rhombohedral TaRe3S4Te4 in R3m | mBEEF | density of states N(E) averaged over approximately EF ± 0.4 eV 0.357 states/eV per atom
Zn4Hf3SnO12 in P-1 | MACE-MPA-0 (machine-learned potential) | incompressibility 173 GPa